Simulation summary

1. orthorhombic titanium disilicide (#70), Cr$_{\mathrm{Si}}$, with a the shortest axis and c the longest: r²SCAN + defect scattering theory (remark: not checked against measurements; it's magnetic in only some functionals) residual resistivity in the dilute limit (averaged over directions) 28.2 μΩ cm per at.%, residual resistivity in the dilute limit (along a) 25.7 μΩ cm per at.%, residual resistivity in the dilute limit (along b) 28.6 μΩ cm per at.%, residual resistivity in the dilute limit (along c) 30.2 μΩ cm per at.%
2. antiparallel bilayer PtSe$_{2}$ sliding from AbC AcB to AbC BaC stacking, sites lettered from the bottom, anions in capitals: optB86b-vdW (remark: not checked against measurements; sensitive to the choice of valence shells) interlayer binding energy 24.67 meV/Å², sliding barrier 30.19 meV per unit cell, sliding barrier per area 2.533 meV/Å², peak interlayer shear stress 602 MPa
3. sapphire (aluminum(III) oxide), Mn$_{\mathrm{i}}$, in the growth that favours it most, with chemical potentials relative to the elements of 0 eV for Mn: r²SCAN with HSE06 band edges (remark: a lower state may be missing; an unsure finite-size correction; not checked against measurements) formation energy with Fermi level at valence band top (charge +4) -7.17 eV, formation energy with Fermi level at valence band top (charge +3) -5.90 eV
4. Mo in place of one Co atom 3.8 Å below the Si-terminated CoSi2(111) surface: rev-vdW-DF2 (remark: a whole plane shifted sideways, so it may depend on the slab's size) height of Mo above the clean surface's top atoms -3.29 Å, displacement of Mo from the lattice site 0.49 Å, distance from Mo to the nearest Si 2.42 Å, Bader charge of Mo -0.04 e, largest displacement of a host atom 0.74 Å
5. gas-phase reaction Se(NHMe)2 → Se(NHMe) + NHMe: a collision-limit estimate on CCSD(T)//PBE0-D3(BJ) (remark: not checked against measurements) log10 of an upper bound on the high-pressure rate constant in s⁻¹ (200 °C) -3.8, log10 of an upper bound on the high-pressure rate constant in s⁻¹ (300 °C) 0.3, log10 of an upper bound on the high-pressure rate constant in s⁻¹ (400 °C) 3.1
6. gas-phase dissociation GaMe(nPr)⁺ → GaMe + nPr⁺ (rearranged): ωB97M-V//ωB97X-D3(BJ) (remark: not checked against measurements) dissociation energy at 0 K 2.55 eV
7. non-crystalline InGaZnO$_{4}$, O atom (bonded to 2 In and 2 Ga; 3.98 Å from the defect) at interstitial H (charge -1; as H on metal; nearest metals Ga at 1.6 Å, In at 2.1 Å, In at 2.7 Å, Zn at 3.3 Å and In at 3.4 Å): HSE06 on r²SCAN geometries (remark: such values missed their lab check; a learned potential made the glass; usually not the lowest form at this charge) quadrupole coupling C_Q of ¹⁷O 2.51 MHz
8. cubic elemental silicon (#227), in tension along [210], other stresses relaxed: DFT-PBEsol (remark: the same calculation in r2SCAN missed its lab check) ideal tensile strength (first peak of the true stress) 17.5 GPa